DFT results

formula, symmetry, functional, result
cubic NiPt3Al8 intermetallic, Pm-3m, r²SCAN, DOS near EF (about ±0.4 eV) 0.393 states/eV per atom; highest Γ-point phonon frequency of the simulation cell 342.1 1/cm; ΔE_mix vs. Fm-3m PtAl2 and Fm-3m NiAl2 3.960 meV atom⁻¹
triclinic BeAg2SnTeSe3, P1, r2SCAN+D3(BJ), enthalpy of formation -0.37 eV/atom